When an As dangling bond (backed by two Ga and one Al) near the interface of Al2O3 on As-terminated GaAs(001) (1.0 Å into the GaAs from interface 2, the lower As-terminated (001) face of GaAs against Al2O3, total charge 0, reaction: among the atoms of As• + HF, a step that breaks As-H and Al-F and forms As-H and Al-F) is calculated with DFT-r2SCAN (remark: one path at one site in one model; a more direct path may be much lower; an end point may not be fully relaxed; more than one step, with one saddle converged; only H's modes are counted, with one too many at the saddle; not checked against measurements), the zero-point vibrational energy (ZPVE) correction to the forward barrier height, with H is 0.008 eV, the forward-barrier shift from zero-point motion with deuterium is 0.006 eV, the change in reverse barrier height due to zero-point energy, H case is 0.003 eV, the ZPE(transition state) − ZPE(final state) for deuterium is 0.002 eV, the ΔZPE of reaction for H is 0.005 eV and the change in reaction energy due to zero-point energy, deuterated is 0.004 eV.
We ran r2SCAN + T-matrix and Boltzmann transport on a silicon atom occupying an indium lattice site (Si_In) in bixbyite indium oxide (In(S6) site, q = +1, without phonon-carrier scattering, n_def = 1e20 cm⁻³) (remark: this method missed its lab check on dopants that give free carriers; the defect's scattering is probably a little low) and found that its lattice contribution to the thermal conductivity at 200 K is 20.3 W m-1 K-1, its lattice contribution to the thermal conductivity at 400 K is 9.10 W m-1 K-1 and its lattice contribution to the thermal conductivity at 600 K is 6.11 W m-1 K-1.
When gaseous ZrH2F⁻ (anion of: fluorodihydridozirconium) is calculated with ωB97M-V//ωB97X-D3(BJ) (remark: a ground state's spin is unsure), the spin multiplicity of the lowest electronic state is 3.
When a nitrogen atom occupying an oxygen lattice site (N_O) in cubic magnesium oxide in Fm-3m (energetically preferred configuration in each charge state) is calculated with DFT-HSE06 (remark: the supercell may bias an open shell's anisotropy; not checked against measurements), the ε(+1/0) − E_VBM at ΔV/V = -1.5% (hydrostatic) is 1.053 eV, the ε(+1/0) − E_VBM at ΔV/V = +1.5% (hydrostatic) is 1.094 eV, the ε(+1/0) − E_VBM at -2% (001) biaxial strain, lowest-energy orientation is 0.998 eV, the ε(+1/0) − E_VBM at +2% (001) biaxial strain, lowest-energy orientation is 1.100 eV, the defect level E(+1/0) − E_v in the most stable orientation, uniaxially stressed along [110] to -1% strain is 1.037 eV and the defect level E(+1/0) − E_v in the most stable orientation, uniaxially stressed along [110] to +1% strain is 1.035 eV.